compound, space group, case, theory, theoretical VBM–CBM gap [eV]
Heusler MnCo₂Sn, -, "ε_[110] = -1.5%, uniaxial", HSE06, 0.00
Ba₂MgSi, #38, -, vdW-DF2, 0.00
YMoN₃, #26, -, HSE06, 1.97
MgTiIrPt, I-4m2, -, LDA, 0.00